Calculated properties

Crystal & Space group & Method & Volume in a learned potential, at its own relaxed structure [Å³ per atom] & Formation energy in a learned potential, at its own relaxed structures [eV per atom] & Energy above rivals in a learned potential, at its own relaxed structures [meV per atom] \\
\hline
CuNb4SiTe8 & I-4 & the learned potential PET-MAD, at its own relaxed structure and not DFT's & 29.65 & -0.294 & 256 \\
SrTh3RuS3 & Pm-3m & the learned potential PET-MAD, at its own relaxed structure and not DFT's & 24.71 & -1.787 & 2 \\